compound  space group  case  functional  result  experiment
SrCa4S5  R-3m  As substituting for S (site 2 of 3), 1 in 15  r2SCAN meta-GGA  lattice parameter a 4.097 Å; lattice constant c 50.17 Å; average distance from the impurity site to the 6 nearest atoms 2.954 Å; relative change in mean atomic volume 1.210 %  -
WO3  P21/c  N substituting for O (site 2 of 3), 4.17% N  DFT (PBEsol)  lattice parameter a 5.365 Å; length of lattice vector b 5.350 Å; lattice constant c 7.762 Å; average distance from the impurity site to the 2 nearest atoms 1.937 Å; relative change in mean atomic volume 2.026 %  -
TiPtSe2Te2  P-3m1  Rh substituting for Pt, 1 in 4  r²SCAN+D3(BJ)  lattice parameter a 3.774 Å; lattice constant c 11.68 Å; average distance from the impurity site to the 6 nearest atoms 2.621 Å; relative change in mean atomic volume -0.616 %  -
GaAlPSb  P3m1  Hg substituting for Al, 25% Hg  DFT (PBEsol)  lattice parameter a 4.044 Å; lattice constant c 6.954 Å; average distance from the impurity site to the 4 nearest atoms 2.652 Å; relative change in mean atomic volume 0.541 %  -
InAlPAs  P3m1  -  DFT (PBE)  lattice parameter a 4.106 Å; lattice constant c 6.800 Å; D_calc 4.143 g/cm³; average nearest-neighbour interatomic distance 2.499 Å; mean interatomic distance between arsenic and its 4 nearest neighbouring atoms 2.564 Å  -
TlAlPAs  P3m1  substitutional Sn impurity at the As site (next to 1 Al and 3 Tl), 25% Sn doping  DFT (PBE)  lattice parameter a 4.137 Å; lattice constant c 14.20 Å; average distance from the impurity site to the 4 nearest atoms 2.868 Å; relative change in mean atomic volume 2.071 %  -
TaSiC2  P3m1  In substituting for Si (site 1 of 2), 1 in 8  r2SCAN meta-GGA  lattice parameter a 3.271 Å; lattice constant c 10.88 Å; average distance from the impurity site to the 4 nearest atoms 2.178 Å; relative change in mean atomic volume 2.778 %  -
SiGe  Pmma  substitutional Ga impurity at the Ge site (next to 2 Ge and 2 Si), 1-in-16 replacement  DFT (PBE)  lattice parameter a 3.968 Å; length of lattice vector b 3.961 Å; lattice constant c 11.27 Å; average distance from the impurity site to the 4 nearest atoms 2.442 Å; relative change in mean atomic volume 0.214 %  -
Ta2NbN3  P-6  -  DFT (PBE)  lattice parameter a 5.232 Å; lattice constant c 2.921 Å  -
cadmium monoantimonide (CdSb)  Pbca  -  r2SCAN meta-GGA  lattice parameter a 6.543 Å; length of lattice vector b 8.326 Å; lattice constant c 8.638 Å; D_calc 6.610 g/cm³; average nearest-neighbour interatomic distance 2.829 Å; minimum nearest-neighbour distance 2.827 Å  a = 6.47 Å (300 K, on the paper's own axes), density = 6.92 g/cm³ (orthorhombic)
half-Heusler LiMgP  F-43m  substitutional As impurity at the P site, 1-in-16 replacement  r2SCAN meta-GGA  lattice parameter a 5.989 Å; average distance from the impurity site to the 8 nearest atoms 2.626 Å; relative change in mean atomic volume 0.637 %  -
ScTlS2  P6_3/mmc  substitutional Sn impurity at the Sc site, 12.5% Sn doping  DFT (PBE)  lattice parameter a 3.826 Å; lattice constant c 14.99 Å; average distance from the impurity site to the 6 nearest atoms 2.681 Å; relative change in mean atomic volume 1.404 %  -